When BaBiO3 (space group Imma, orthorhombic) is calculated with hybrid DFT (HSE06), the calculated SOC-corrected band gap is 0.00 eV.
When La3Zn4Ge4 (space group C2/m) is calculated with DFT (r2SCAN), the L* is 76, the CIELAB red-green coordinate a* is 0.00, the CIE b* is -1 and the chroma in the CIE L*a*b* colour space is 1.